First-principles data

PET-OMat-S (machine-learned potential) gives AuPd3 in I4/mmm (ε_biax = -1.5% in the (100) plane) (remark: without LO-TO splitting) a highest zone-center phonon frequency of 196 cm-1. PBEsol gives SrMgCdN2 in I4mm (on the lattice of SrMgZnN2) (remark: without LO-TO splitting) a highest zone-center phonon frequency of 780 cm-1.